First-principles data

We ran PBEsol on HSE06 geometries on a nearest-neighbor P$_\text{N}$–F$_\text{i}$ pair in GaN (charge 0, spin 1/2, about Cs symmetry, nucleus: Ga with 4 N at 1.96 to 1.98 Å, 3.18 Å from the atom with the most spin) (remark: this charge is never the stable one) and found that its quadrupole coupling eQVzz/h of ⁶⁹Ga is -5.63 MHz and its net spin on the atom (in its Voronoi cell) is 0.001 electrons.

We ran r2SCAN on HSE06 geometries on a nearest-neighbor F$_\text{i}$–H$_\text{i}$ pair in GaInO$_{4}$Zn in P2/m (Ga and Zn ordered in rows, charge +1, spin 1/2, about C1 symmetry, nucleus: Ga with 4 O at 1.81 to 1.86 Å, 2.6 Å from the atom with the most spin) (remark: a lower, rearranged state exists) and found that its quadrupole coupling eQVzz/h of ⁶⁹Ga is 16.5 MHz and its net spin on the atom (in its Voronoi cell) is -0.006 electrons.